Simulation summary

formula & space group & functional & remark & energy relative to the R-3m order with 33% unlike pairs [meV/atom] \\
\hline
InSbSeTe$_2$ & R3m, No. 160 & SOGGA11 & doubtful: it includes the strain energy of another functional's geometry & 0.329 \\